Compound	Case	Method	Remark	Mean F-Zn ICOHP for added F bonded to 3 Zn [eV]	Mean F-Zn bond order (ICOBI) for added F bonded to 3 Zn
initially clean w-ZnO(10-10) after exchanging 3.0 O per nm² for 2 F each	1.34 nm² cell	r2SCAN+rVV10	from a provisional projection	-1.20	0.12